formula	symmetry	functional	remark	energy of mixing from TaTiO4 and VTiO4 in the Cmmm structure [meV/atom]
orthorhombic TaVTi2O8	#71	DFT-r2SCAN	doubtful: it includes the strain energy of another functional's geometry	-100.4